{"formula": "trigonal Mg2In7", "sg": "P-31m, trigonal", "xc": "DFT (PBEsol)", "lowest Γ-point phonon frequency excluding acoustic modes (imaginary reported as negative) [cm-1]": 33.33}
{"formula": "orthorhombic PtNi2", "sg": "Cmcm, orthorhombic", "xc": "HSE06 hybrid DFT", "remark": "doubtful: it includes the strain energy of another functional's geometry", "E_f [eV/atom]": -0.26}
{"formula": "Y2ZnSn", "sg": "P21/m", "case": "(010) surface, 4.2 Å film", "xc": "DFT (PBEsol)", "near-Fermi-level density of states (DOS, window half-width ≈ 0.2 eV) [states/eV per atom]": 1.345}
{"formula": "trigonal La9In3C2", "sg": "P-3m1, trigonal", "case": "neutral C vacancy (V_C), 28-atom cell", "xc": "HSE06 hybrid DFT", "near-Fermi-level density of states (DOS, window half-width ≈ 0.4 eV) [states/eV per atom]": 0.709}
{"formula": "rhombohedral B5SbAs4", "sg": "R3m, rhombohedral", "xc": "DFT (PBEsol)", "a-axis lattice constant [Å]": 3.447, "cell parameter along the c axis [Å]": 42.25}
{"formula": "trigonal SrLa2", "sg": "P-3m1, trigonal", "xc": "vdW-DF-C09", "lowest Γ-point phonon frequency excluding acoustic modes (imaginary reported as negative) [cm-1]": 35.84}
{"formula": "tetragonal Ti2Au3", "sg": "P4/nmm, tetragonal", "xc": "HSE06 hybrid DFT", "total magnetic moment per atom [μ_B/atom]": 0.13}
{"formula": "orthorhombic magnesium monosulfide (MgS)", "sg": "Pmmn, orthorhombic", "case": "neutral Mg vacancy (V_Mg) (site 2 of 2), 72-atom cell", "xc": "PBEsol+SOC", "total spin moment m_s of the cell [μB]": 1.997, "maximum local spin moment [μB]": 0.280, "maximum absolute local orbital moment [μB]": 0.007}
{"formula": "monoclinic Au4In2Sb", "sg": "P2_1/m, monoclinic", "case": "neutral In-on-Au antisite defect (In_Au) (10-fold site), 28-atom cell, from the pure elements", "xc": "SevenNet-0 (machine-learned potential)", "formation energy E_f [eV]": 0.05}
{"formula": "Li4IrO5", "sg": "I4/m", "case": "(100) surface, 9.9 Å film", "xc": "r2SCAN meta-GGA", "near-Fermi-level density of states (DOS, window half-width ≈ 0.2 eV) [states/eV per atom]": 0.616}
{"formula": "tetragonal Rh5CuAl4", "sg": "P4/mmm, tetragonal", "case": "neutral Cu-on-Rh antisite defect (Cu_Rh) (next to 4 Al and 4 Cu), 40-atom cell", "xc": "r2SCAN meta-GGA", "mean outward displacement of first-shell atoms from the defect site [Å]": -0.013, "maximum host-atom displacement [Å]": 0.068}
{"formula": "GaAlSe3", "sg": "R3c", "case": "(11-20) surface, 12.9 Å film", "xc": "DFT (PBEsol)", "nearest-neighbor distance averaged over all atoms [Å]": 2.439, "slab thickness between the outermost nuclei [Å]": 12.54, "minimum nearest-neighbour distance [Å]": 2.344}